{"compound": "HfSTe", "system": "nanosheet", "method": "MS2", "density of states within about 0.2 eV of the Fermi energy [states/eV per atom]": 0.203}
{"compound": "TaNbCN", "space_group": "Pmm2", "system": "2 + 2 superlattice", "method": "r²SCAN", "density of states within about 0.4 eV of the Fermi energy [states/eV per atom]": 0.474}